Simulation summary

## Al3Zr (No. 139), D0₂₃ type, tensile loading in the [100] direction under uniaxial stress
r2SCAN results
remark: past the first instability in r2SCAN
strain energy (at 12.5% tensile strain): 139.6 meV/atom
strain energy (at 15% tensile strain): 190.5 meV/atom
strain energy (at 17.5% tensile strain): 244.2 meV/atom
strain energy (at 20% tensile strain): 299.7 meV/atom
strain energy (at 21.2% tensile strain): 327.6 meV/atom

## c-BN, substitutional Cr on the B site, charge +1, spin 1, about Td symmetry, nucleus: B with 4 N at 1.56 to 1.57 Å, 3.62 Å from the atom with the most spin, mean of 6 alike
r2SCAN on HSE06 geometries results
remark: in a test radical the isotropic part was over 25% off the all-electron value
isotropic ¹¹B hyperfine coupling a: 0.22 MHz
axial ¹¹B hyperfine coupling b (A∥ = a + 2b): 0.58 MHz

## β-Si3N4(0001) with NH2 and NH coverages of 6.0 and 6.0 nm⁻², band of the N-H stretch of weakly hydrogen-bonded NH2 bonded to Si (one mode per cell) at the reacting site before the step N-HfCl2(NH2)* + NH3 → N-HfCl(NH2)2* + HCl (earlier: HfCl4 binds at N-H and loses Cl as HCl, then NH3 replaces the grafted group's Cl with NH2, releasing HCl), 1.5 nm² per periodic cell
PBEsol results
remark: such values missed their lab check in r2SCAN+rVV10
harmonic wavenumber: 3157 cm-1

## alpha-cristobalite SiO2 (101) surface carrying 4.9 × 10¹⁴ single silanols/cm², band of the umbrella of CH3 bonded to N (2 modes per cell) at the reacting site after the step O-HfCl3* + Me2NNH2 → O-HfCl2(NHNMe2)* + HCl (earlier: HfCl4 binds at O-H and loses Cl as HCl), 1.6 nm² per periodic cell
r2SCAN+rVV10 results
remark: such values missed their lab check in r2SCAN+rVV10; the product may have lower forms
harmonic wavenumber of the band's lowest mode: 1417 cm-1
harmonic wavenumber of the band's highest mode: 1448 cm-1

## fluorinated β-Ga2O3(010), with 11.6 F per nm², ligand transfer F* + B(CH3)3 → CH3* + BF(CH3)2, which hands CH3 to a top Ga atom (originally bonded to 3 F and 2 O), 1.37 nm² cell
ωB97M-V//r2SCAN+rVV10 results
remark: r2SCAN+rVV10 missed its lab check on barriers; the surface is metastable, as it has a lower form
activation barrier (from the adsorbed state): 0.37 eV
transition-state energy (relative to the separated reactants): -0.19 eV
reverse barrier (from the adsorbed products): 1.53 eV
overall barrier (largest rise from any state to a later one, desorption included): 1.16 eV

## CFO* dissociation to CF* + O* on O/Ru(0001) with an initial coverage of 9.8 O atoms/nm², slab cell with a surface area of 1.02 nm²
optB88-vdW//rev-vdW-DF2 results
remark: the same calculation in rev-vdW-DF2 missed its lab check on clean surfaces' barriers; the barrier may be too high, as the path starts above the reactants' lowest state; the layer rearranges into a higher form than its reference, and a lower one may exist
activation barrier from the adsorbed reactant: 1.68 eV
reverse activation barrier from the separately adsorbed products: 1.53 eV
energy of the transition state less that on the clean surface, both relative to the gas: 1.11 eV

## KO3Ta (No. 221), cubic perovskite phase, pure shear stress on the (001) plane in the [110] direction
r2SCAN results
stiffness of the softest long-wavelength acoustic wave (at 3.5% shear strain): 106.0 GPa

## monoclinic HfO2, N–Zr complex (N_{i}–Zr_{Hf}), charge 0, spin 1/2, about C1 symmetry, nucleus: O with 1 N at 1.38 Å, 2 Hf at 2.16 to 2.22 Å and 1 Zr at 2.32 Å, 1.38 Å from the atom with the most spin
DD-PBE0 on HSE06 geometries results
remark: this charge is never the stable one
isotropic ¹⁷O hyperfine coupling a: -19.4 MHz
axial ¹⁷O hyperfine coupling b (A∥ = a + 2b): -37.0 MHz
quadrupole coupling eQVzz/h of ¹⁷O: -9.58 MHz
net spin on the atom (in its Voronoi cell): 0.196 electrons